DFT results

SiO2 on the polar faces of 4H-SiC, C atom (bonded to 1 B at 1.64 Å and 3 Si at 1.90 to 1.91 Å; bonded to the added B; 1.3 Å into the 4H-SiC from the interface at the Si face (0001) of 4H-SiC) at a Si dangling bond (backed by three C) with B in place of the Si (charge 0; 1.2 Å into the 4H-SiC from the interface at the Si face (0001) of 4H-SiC) in a stack
functional: HSE06
remark: one small model of the interface
IAO-derived net atomic charge q(C) in the ground state: -0.90 e